Calculated properties

[RPBE] Si [Fd-3m], in biaxial tension in (110), equal strains in the plane, free along its normal: in-plane Cauchy stress (σ_1 + σ_2)/2 under 12% biaxial strain = 14.9 GPa, in-plane Cauchy stress (σ_1 + σ_2)/2 under 14% biaxial strain = 15.6 GPa, in-plane Cauchy stress (σ_1 + σ_2)/2 under 16% biaxial strain = 15.9 GPa, in-plane Cauchy stress (σ_1 + σ_2)/2 under 18% biaxial strain = 15.9 GPa, in-plane Cauchy stress (σ_1 + σ_2)/2 under 20% biaxial strain = 15.7 GPa, in-plane Cauchy stress (σ_1 + σ_2)/2 under 22% biaxial strain = 15.2 GPa
[PBEsol] Ge (germanium) [#227], (111) biaxial tension, equal in-plane strains, zero out-of-plane normal stress: in-plane Cauchy stress (σ_1 + σ_2)/2 under 0.8% biaxial strain = 1.24 GPa, in-plane Cauchy stress (σ_1 + σ_2)/2 under 2% biaxial strain = 2.96 GPa, in-plane Cauchy stress (σ_1 + σ_2)/2 under 4% biaxial strain = 5.30 GPa, in-plane Cauchy stress (σ_1 + σ_2)/2 under 6% biaxial strain = 7.22 GPa, in-plane Cauchy stress (σ_1 + σ_2)/2 under 8% biaxial strain = 8.78 GPa, in-plane Cauchy stress (σ_1 + σ_2)/2 under 10% biaxial strain = 9.94 GPa
[r2SCAN] Al₂O₃ (aluminum oxide) [#167], corundum lattice, balanced biaxial tensile strain parallel to (112̄0), unconstrained out of plane: in-plane Cauchy stress (σ_1 + σ_2)/2 under 0.8% biaxial strain = 4.22 GPa, in-plane Cauchy stress (σ_1 + σ_2)/2 under 2% biaxial strain = 10.1 GPa, in-plane Cauchy stress (σ_1 + σ_2)/2 under 4% biaxial strain = 18.5 GPa, in-plane Cauchy stress (σ_1 + σ_2)/2 under 6% biaxial strain = 25.2 GPa, in-plane Cauchy stress (σ_1 + σ_2)/2 under 8% biaxial strain = 30.0 GPa
[RPBE] TiN (titanium mononitride) [#225], (100) biaxial tension, equal in-plane strains, zero out-of-plane normal stress (remark: past the first instability in r2SCAN): in-plane Cauchy stress (σ_1 + σ_2)/2 under 6% biaxial strain = 24.6 GPa, in-plane Cauchy stress (σ_1 + σ_2)/2 under 8% biaxial strain = 28.7 GPa, in-plane Cauchy stress (σ_1 + σ_2)/2 under 10% biaxial strain = 31.7 GPa, in-plane Cauchy stress (σ_1 + σ_2)/2 under 12% biaxial strain = 33.5 GPa, in-plane Cauchy stress (σ_1 + σ_2)/2 under 14% biaxial strain = 34.2 GPa, in-plane Cauchy stress (σ_1 + σ_2)/2 under 16% biaxial strain = 34.3 GPa
[PBEsol] NiSi (nickel monosilicide) [#62], MnP-type cell with c > a > b, balanced biaxial tensile strain in (010), normal direction unconstrained (remark: not well converged with the k-mesh, so an early peak may not be real; past the peak, where the crystal may have given way): in-plane Cauchy stress (σ_1 + σ_2)/2 under 3% biaxial strain = 2.56 GPa